{"formula": "CuNb3O8", "sg": "Cmcm", "xc": "r2SCAN", "shear modulus [GPa]": 15, "Young's modulus E [GPa]": 40}
{"formula": "Ra2PO2N2H", "sg": "Pnma", "xc": "r2SCAN+rVV10", "shear modulus [GPa]": 41, "Young's modulus E [GPa]": 105}
{"formula": "CaMgAlPN4", "sg": "I-4", "xc": "r2SCAN", "shear modulus [GPa]": 89, "Young's modulus E [GPa]": 224}
{"formula": "CsIrPtSi2", "sg": "I-4m2", "xc": "r2SCAN", "shear modulus [GPa]": 32, "Young's modulus E [GPa]": 80}